DFT results

When RhNiTa2 (I4/mmm, No. 139) is calculated with DFT (r2SCAN), the width of the energy range where the principal components of Re ε differ in sign is 0.00 eV and the absorptive part ε2 of the interband dielectric function averaged from 800 to 2500 nm is 40.

We ran DFT (r2SCAN) on Ni3Zr2Ge (P63/mmc, No. 194) and found that its width of the energy range where the principal components of Re ε differ in sign is 0.00 eV and its absorptive part ε2 of the interband dielectric function averaged from 800 to 2500 nm is 47.

When Ga4AuPd (P4/mmm, No. 123) is calculated with DFT (r2SCAN), the width of the energy range where the principal components of Re ε differ in sign is 0.00 eV and the absorptive part ε2 of the interband dielectric function averaged from 800 to 2500 nm is 27.

When In5Te (Cmmm, No. 65) is calculated with DFT (r2SCAN), the width of the energy range where the principal components of Re ε differ in sign is 0.00 eV and the absorptive part ε2 of the interband dielectric function averaged from 800 to 2500 nm is 83.

We ran DFT (r2SCAN) on SrCu6Al6 (Immm) and found that its width of the energy range where the principal components of Re ε differ in sign is 0.00 eV and its absorptive part ε2 of the interband dielectric function averaged from 800 to 2500 nm is 42.

When Ga2Pd2MgBa (P-3m1, No. 164) is calculated with DFT (r2SCAN), the width of the energy range where the principal components of Re ε differ in sign is 0.00 eV and the absorptive part ε2 of the interband dielectric function averaged from 800 to 2500 nm is 24.

When AlGa4Ag3La2 (P-4m2, No. 115) is calculated with DFT (r2SCAN), the width of the energy range where the principal components of Re ε differ in sign is 0.00 eV and the absorptive part ε2 of the interband dielectric function averaged from 800 to 2500 nm is 30.

When Sn4Ni (Ccce, No. 68) is calculated with DFT (r2SCAN), the width of the energy range where the principal components of Re ε differ in sign is 0.00 eV and the absorptive part ε2 of the interband dielectric function averaged from 800 to 2500 nm is 63.

We ran DFT (r2SCAN) on CuRh2Mg2Sc5 (P4/mbm, No. 127) and found that its width of the energy range where the principal components of Re ε differ in sign is 0.00 eV and its absorptive part ε2 of the interband dielectric function averaged from 800 to 2500 nm is 36.

When AlCo4Y (P-6m2, No. 187) is calculated with DFT (r2SCAN), the width of the energy range where the principal components of Re ε differ in sign is 0.00 eV and the absorptive part ε2 of the interband dielectric function averaged from 800 to 2500 nm is 51.

We ran r2SCAN+rVV10 on Bi3La (Cmcm, No. 63) and found that its width of the energy range where the principal components of Re ε differ in sign is 0.00 eV and its absorptive part ε2 of the interband dielectric function averaged from 800 to 2500 nm is 43.

When Hf2BSe (R-3m, No. 166) is calculated with DFT (r2SCAN), the width of the energy range where the principal components of Re ε differ in sign is 0.54 eV and the absorptive part ε2 of the interband dielectric function averaged from 800 to 2500 nm is 3.6.

We ran DFT (r2SCAN) on La8Au2Si (C2/m) and found that its width of the energy range where the principal components of Re ε differ in sign is 0.00 eV and its absorptive part ε2 of the interband dielectric function averaged from 800 to 2500 nm is 51.

When YNi4Ga (P-6m2) is calculated with DFT (r2SCAN), the width of the energy range where the principal components of Re ε differ in sign is 0.00 eV and the absorptive part ε2 of the interband dielectric function averaged from 800 to 2500 nm is 51.

We ran DFT (r2SCAN) on Cu3La2Ge5 (Ibam, No. 72) and found that its width of the energy range where the principal components of Re ε differ in sign is 0.00 eV and its absorptive part ε2 of the interband dielectric function averaged from 800 to 2500 nm is 40.

When Rh2RuCr3 (P4/mmm, No. 123) is calculated with DFT (r2SCAN), the width of the energy range where the principal components of Re ε differ in sign is 0.00 eV and the absorptive part ε2 of the interband dielectric function averaged from 800 to 2500 nm is 71.

We ran DFT (r2SCAN) on ZnPt4Mg2Si3 (P-4m2, No. 115) and found that its width of the energy range where the principal components of Re ε differ in sign is 0.00 eV and its absorptive part ε2 of the interband dielectric function averaged from 800 to 2500 nm is 46.

We ran DFT (r2SCAN) on Cu2SbTe (P-6m2, No. 187) and found that its width of the energy range where the principal components of Re ε differ in sign is 0.00 eV and its absorptive part ε2 of the interband dielectric function averaged from 800 to 2500 nm is 38.

When Ir6ZrY5 (Immm, No. 71) is calculated with DFT (r2SCAN), the width of the energy range where the principal components of Re ε differ in sign is 0.00 eV and the absorptive part ε2 of the interband dielectric function averaged from 800 to 2500 nm is 43.

When Al12Ag7Ca2 (P-6, No. 174) is calculated with DFT (r2SCAN), the width of the energy range where the principal components of Re ε differ in sign is 0.00 eV and the absorptive part ε2 of the interband dielectric function averaged from 800 to 2500 nm is 63.

When Ca5Al (Cmmm) is calculated with DFT (r2SCAN), the width of the energy range where the principal components of Re ε differ in sign is 0.00 eV and the absorptive part ε2 of the interband dielectric function averaged from 800 to 2500 nm is 34.

When AgMg5 (P-62m, No. 189) is calculated with DFT (r2SCAN), the width of the energy range where the principal components of Re ε differ in sign is 0.00 eV and the absorptive part ε2 of the interband dielectric function averaged from 800 to 2500 nm is 55.

When RuY2Ge (Amm2, No. 38) is calculated with DFT (r2SCAN), the width of the energy range where the principal components of Re ε differ in sign is 0.00 eV and the absorptive part ε2 of the interband dielectric function averaged from 800 to 2500 nm is 39.

We ran DFT (r2SCAN) on In8Ag3Y3 (Immm, No. 71) and found that its width of the energy range where the principal components of Re ε differ in sign is 0.00 eV and its absorptive part ε2 of the interband dielectric function averaged from 800 to 2500 nm is 44.